CrRuB<sub>8</sub> (P2<sub>1</sub>2<sub>1</sub>2) | r²SCAN | density 5.10 g/cm³ | energy above competing phases 70 meV/atom | cohesive energy 6.09 eV/atom | states at Fermi level 0.13 per eV per atom
LiZnGaAs<sub>2</sub> (P-4m2) | r²SCAN+rVV10 | volume 19.2 Å³/atom